Simulation summary

At the DFT (r2SCAN) level, Zr4Ru3Rh in Amm2 (remark: doubtful: the cell and its end members may not have kept one structure) shows an energy relative to the composition-weighted average of ZrRh and ZrRu in their Cmcm forms of 4.558 meV atom⁻¹. At the r2SCAN+rVV10 level, Zr₄RuRh₃ in Amm2, no. 38 (remark: doubtful: the cell and its end members may not have kept one structure) shows an energy relative to the composition-weighted average of ZrRh and ZrRu in their Cmcm forms of -29.44 meV atom⁻¹.